Calculated properties

We ran optB88-vdW on RuAgZnSn in F4̄3m, #216 (using the RuRhZnSn cell parameters) and found that its density of states within about 0.2 eV of the Fermi level is 0.546 states/eV per atom and its mean Fermi velocity is 6.035 10⁵ m/s.
We ran HISS on Mg₄ZnS₂Se₃ in Imm2, #44 and found that its calculated smallest direct gap is 4.080 eV.
We ran r2SCAN+SOC on CsTlCu₂Br₂Cl₂ in C2, #5 and found that its hole mass (harmonic mean over directions) is 2.526 m_e and its energy of mixing from CsTlCu2Cl4 and CsTlCu2Br4 in the I222 structure is 2.77 meV/atom.
We ran r²SCAN on Pt₂CuAl in Pmmm, #47 and found that its lattice constant a is 2.842 Å, its lattice constant b is 3.423 Å, its lattice constant c is 5.654 Å, its density is 14.51 g/cm³ and its mean distance to the nearest neighbour is 2.633 Å.